DFT results

ordered In0.5Ga0.5N (11-20) [R-3m, No. 166], 4.7 Å film / DFT (PBEsol) / ⟨dNN⟩: 2.131 angstrom / film thickness t from the outermost nuclear positions: 3.366 angstrom / shortest interatomic distance: 2.078 angstrom